Calculated properties

Bi2Te2Se, sheet, +1% biaxial strain in its plane | HSE06@PBE | calculated Eg (direct): 1.640 eV
cubic Ca2MnO6Ti (space group Fm-3m, cubic), same cell size and shape as Sr2TiMnO6 | PBE (remark: doubtful) | hole eff. mass (directional harmonic avg.): 2.928 m0
trigonal BeHgS2 (space group P3m1, trigonal) | LDA | electron effective mass m*: 0.12 m0
cubic Fe4InNaO8 (space group F-43m, cubic) | MACE-MPA-0 (machine-learned potential) (remark: not the ground state) | lowest Γ-point phonon frequency excluding acoustic modes (imaginary reported as negative): 124.1 cm^-1
hexagonal OTeW (space group P-6m2, hexagonal) | rev-vdW-DF2 | average volume per atom: 17.4 Å³ per atom
SnPTe3 (space group C2/m) | rev-vdW-DF2 | mass per unit volume: 5.331 g/cm3 | mean nearest-neighbour distance: 2.589 Å | unit-cell parameter a: 7.382 Å | b-axis length: 12.67 Å | cell length c: 7.455 Å | β (conventional cell): 108.0 ° [expt.: SnPTe3 (phase not stated): density = 6.18 g/cm³]
tetragonal ClIInNa (space group P4/mmm, tetragonal) | revPBE | E_form: -1.16 eV/atom
orthorhombic Cd2S3Zn (space group Imm2, orthorhombic), pressurized to 1.5 GPa | PBE | unit-cell parameter a: 4.022 Å | b-axis length: 12.14 Å | cell length c: 5.750 Å | mass per unit volume: 4.573 g/cm3 | mean nearest-neighbour distance: 2.411 Å | min. Zn–1NN distance: 2.338 Å